First-principles data

PBEsol gives neutral Cu_Ni in CuNi (P4/nmm) (32-atom supercell) (remark: doubtful) a density of states within about 0.4 eV of the Fermi level of 0.917 states/eV per atom, a spin polarisation near the Fermi level of -34.12 % and a net spin moment of the cell of 4.988 μB.

PBEsol gives the (110) surface of Ta2MoCo (Fm-3m) (4.4 Å film) a density of states within about 0.2 eV of the Fermi level of 1.345 states/eV per atom.

vdW-DF-cx predicts that a (112̄0)-oriented film of lanthanum lutetium oxide (LaLuO₃) (film thickness ~8 Å, plane indexed on the ordered lattice, Y replacing the outermost La atoms) has a calculated band gap of 2.44 eV.

r²SCAN gives neutral Cᵢ in rutile ruthenium dioxide (24-atom supercell) a largest shift of a host atom of 0.418 Å.